With DFT-PBE, we obtain for orthorhombic MnBO3 (Pnma) a heat of formation of -1.94 eV/atom. With DFT-PBE, we obtain for rhombohedral Li7Al3SiAs (R3m) a heat of formation of -0.35 eV/atom. As measured, PbSe (clausthalite, Fm-3m) has a formation enthalpy of -24.6 kcal/mol. Calculations on tetragonal lead monoselenide (I4/m) with r2SCAN+rVV10 yield a heat of formation of -0.54 eV/atom. With r2SCAN+U, we obtain for ErCrTeO6 (P-31c) a heat of formation of -2.43 eV/atom.